First-principles data

When v$_{\mathrm{O}}$ in A-type La$_{2}$O$_{3}$ (on the O site with 4 La neighbours at a mean 2.39 Å, net spin 0 μB at charge +2 and 1 μB at charge +1, in a metastable form at charge +1) is calculated with HSE06 + one-dimensional multiphonon theory (remark: from an extrapolated curve; other routes probably dominate; such values missed their lab check badly, and real capture can be far faster), the direct multiphonon electron capture cross-section at 300 K, charge state +2 is 8.8e-17 cm², the direct multiphonon electron capture cross-section at 150 K, charge state +2 is 1.4e-16 cm², the direct multiphonon electron capture cross-section at 450 K, charge state +2 is 6.4e-17 cm², the C$_{n}$ (300 K, direct multiphonon capture, defect charge q = +2 before capture) is 1e-09 cm³/s and the activation energy of the electron capture cross-section near 300 K, charge state +2 is -0.02 eV.

We ran r²SCAN ΔSCF on HSE06 geometries on an Al atom (bonded to 3 N at 1.84 Å; 0.0 Å from the defect's centre; 1.2 Å into the Al0.25Ga0.75N from the interface at the metal face (0001) of Al0.25Ga0.75N) at an Al dangling bond (backed by three N) (charge +1; 1.2 Å into the Al0.25Ga0.75N from the interface at the metal face (0001) of Al0.25Ga0.75N) in a stack of Si$_{3}$N$_{4}$/Al$_{0.25}$Ga$_{0.75}$N stack with interfaces on the polar Al$_{0.25}$Ga$_{0.75}$N faces (remark: atoms' shifts narrowly missed their lab check; one small model of the interface; the frozen core made Al's shifts 12% off in test molecules) and found that its E$_{B}$(Al 2p) − ⟨E$_{B}$⟩(Al 2p inside defect-free Al$_{0.25}$Ga$_{0.75}$N) is 1.22 eV.

When the aqueous conversion of [Al(C3H3O4)(H2O)4]²⁺ (octahedral, singlet, ligand bound by 2 carboxyl O, protonated at carboxyl O) to [Al(C3H3O4)(H2O)5]²⁺ (octahedral, singlet, ligand bound by 1 carboxyl O, protonated at carboxyl O) (balanced by liquid water; ligand, in any protonation state: malonate) is calculated with ωB97M-V/SMD//B3LYP-D4 with no outer waters (remark: not checked against measurements), the standard ΔG at 25 °C is -2.9 kJ mol⁻¹.

When the gas-phase dissociative electron attachment e⁻ + V(iPr)Cl3 → V(iPr)Cl2 + Cl⁻ is calculated with ωB97M-V//ωB97X-D3(BJ) (remark: not checked against measurements), the thermochemical threshold E$_{th}$(0 K) is -0.34 eV.

We ran r2SCAN meta-GGA on Be$_{\mathrm{Zr}}$ in baddeleyite (ZrO$_{2}$) (charge -2, atom: Zr with 7 O at 2.03 to 2.32 Å and 1 Be at 2.63 Å, 2.6 Å from the defect) and found that its Zr Bader charge q (ground state) is 2.63 e and its change in Zr Bader charge relative to the perfect crystal is -0.03 e.

We ran B2GP-PLYP-D3(BJ)//ωB97X-D3(BJ) on the gas-phase ion-pair formation e⁻ + AlH(OiPr) → AlH⁻ + OiPr⁺ (rearranged) + e⁻ (remark: not checked against measurements) and found that its thermochemical threshold E$_{th}$(0 K) is 9.06 eV.

We ran ωB97M-V//ωB97X-D3(BJ) on SiH$_{2}$Cl$_{2}$ + NH$_{2}$ → SiHCl$_{2}$ + NH$_{3}$ (abstraction, gas phase) and found that its reaction enthalpy ΔH$_{r}$ (298 K) is -61.2 kJ mol⁻¹, its reaction Gibbs energy Δ$_{r}$G at 100 °C and 1 bar is -64.0 kJ mol⁻¹, its reaction Gibbs energy Δ$_{r}$G at 200 °C and 1 bar is -64.6 kJ mol⁻¹, its reaction Gibbs energy Δ$_{r}$G at 300 °C and 1 bar is -65.1 kJ mol⁻¹ and its reaction Gibbs energy Δ$_{r}$G at 400 °C and 1 bar is -65.6 kJ mol⁻¹.

When adsorbed NH$_{3}$ + adsorbed Br → adsorbed NH$_{2}$ + adsorbed HBr on Si-terminated NbSi$_{2}$(10$\bar{1}$2) is calculated with r²SCAN+rVV10//rev-vdW-DF2 (remark: not checked against measurements), the reaction energy with each species adsorbed separately is 0.99 eV.